r2SCAN gives Re3MoO12 [Pmmm] a density of 6.553 g/cm³, an average distance from each atom to its closest neighbor of 1.874 Å, a lattice parameter along the a axis of 3.768 Å, a b of 5.335 Å, a c of 10.67 Å and a mean distance d_avg of the 6 nearest atoms from the Re site of 1.880 Å. PBEsol gives Zr2Sn [P6_3/mmc] a density of 7.787 g/cm³, an average distance from each atom to its closest neighbor of 2.913 Å, a lattice parameter along the a axis of 5.011 Å, a c of 5.906 Å and an average Zr-site bond length (first coordination sphere) of 3.158 Å. r2SCAN gives Ta8Mg [I4/mmm] a density of 14.86 g/cm³, an average distance from each atom to its closest neighbor of 2.843 Å, a lattice parameter along the a axis of 9.813 Å, a c of 3.416 Å and a mean distance d_avg of the 14 nearest atoms from the Mg site of 3.089 Å. r2SCAN gives BaAgCuBi2 [P4/nmm] a density of 8.844 g/cm³, an average distance from each atom to its closest neighbor of 2.953 Å, a lattice parameter along the a axis of 4.906 Å, a c of 11.34 Å and an average Bi-site bond length (first coordination sphere) of 2.853 Å. r2SCAN gives Zr2VCu3 [P4/mmm] a density of 7.532 g/cm³ and an average distance from each atom to its closest neighbor of 2.679 Å. HSE06 predicts that RbCsSc2S4 [P-6m2] has a density of 3.615 g/cm³, an average distance from each atom to its closest neighbor of 2.805 Å, a lattice parameter along the a axis of 3.865 Å, a c of 15.50 Å and a mean distance d_avg of the 6 nearest atoms from the Cs site of 3.416 Å. r2SCAN gives LuYAl6 [P4/mmm] a density of 4.762 g/cm³, an average distance from each atom to its closest neighbor of 2.953 Å, a lattice parameter along the a axis of 4.206 Å, a c of 8.391 Å and a mean distance d_avg of the 12 nearest atoms from the Al site of 2.972 Å. r2SCAN gives Cs2ReF2I4 [I4/mmm] a density of 4.596 g/cm³ and an average distance from each atom to its closest neighbor of 2.756 Å. r2SCAN gives Pd3CuSn2Sb6 [R-3] a density of 8.088 g/cm³, an average distance from each atom to its closest neighbor of 2.689 Å, a lattice parameter along the a axis of 9.242 Å, a c of 11.25 Å and a mean distance d_avg of the 6 nearest atoms from the Cu site of 2.685 Å. r2SCAN predicts that LaHfPO6 [P312] has a density of 6.508 g/cm³, an average distance from each atom to its closest neighbor of 1.844 Å, a lattice parameter along the a axis of 5.081 Å, a c of 5.073 Å and a mean distance d_avg of the 6 nearest atoms from the P site of 1.727 Å. r2SCAN gives BaIn [P-1] a density of 5.433 g/cm³, an average distance from each atom to its closest neighbor of 3.317 Å, a lattice parameter along the a axis of 6.709 Å, a b of 6.720 Å, a c of 7.288 Å and a mean distance d_avg of the 2 nearest atoms from the In site of 3.098 Å. r2SCAN predicts that SrAuO2 [Cmmm] has a density of 8.418 g/cm³, an average distance from each atom to its closest neighbor of 2.189 Å, a lattice parameter along the a axis of 7.461 Å, a b of 9.959 Å, a c of 3.362 Å and an average Au-site bond length (first coordination sphere) of 2.075 Å.